Crystal, Space group, Case, Functional, Remark, Substitution energy E_sub [eV]
RuCu3Al6, P3m1, "Sn substituting for Al (site 3 of 6), 1 in 24", DFT-HSE06, doubtful: it includes the strain energy of another functional's geometry, 0.76
ordered Cd0.8Zn0.2Se0.2Te0.8, I-4m2, "Ga_Cd defect (next to 4 Te), 1 in every 20 substituted", DFT-HSE06, doubtful: it includes the strain energy of another functional's geometry, 1.35
tiemannite (HgSe), -, "P_Se defect, 1 in every 27 substituted", DFT-PBEsol, -, 1.08
MgGeO3 ilmenite, -, "Pt_Mg defect, 1 in every 8 substituted", WC, doubtful: it includes the strain energy of another functional's geometry, 7.80
enargite-type Cu3PSe4, -, "Hg_Cu defect (site 1 of 2), 1 in every 12 substituted", vdW-DF2, doubtful: it includes the strain energy of another functional's geometry, 0.37
ordered MgZr0.5Ti0.5N2, P2/m, "P_N defect (next to 3 Mg, 1 Ti and 2 Zr), 1 in every 16 substituted", PET-OMat-S (machine-learned potential), -, 3.26
Ti5In3 intermetallic, P63/mcm, "Pb_In defect, 1 in every 12 substituted", DFT-r2SCAN, -, -0.13
PtGaSi, F-43m, "Sb substituting for Si, 1 in 8", DFT-PBEsol, -, 0.46
ZrTiPd, I4mm, "Hf substituting for Ti, 1 in 9", DFT-PBEsol, -, -0.12
Pd12Au3Bi intermetallic, P4/mmm, "Li_Pd defect (site 3 of 5), 1 in every 24 substituted", DFT (LDA), doubtful: it includes the strain energy of another functional's geometry, -1.14
barium tin germanide (Ba5SnGe2), Fmmm, "Ca_Ba defect (14-fold site), 1 in every 20 substituted", BEEF-vdW, doubtful: it includes the strain energy of another functional's geometry, -0.02
Ni5Sn intermetallic, R32, "Zn_Ni defect (next to 9 Ni and 3 Sn), 1 in every 20 substituted", DFT-HSE06, doubtful: it includes the strain energy of another functional's geometry, -1.34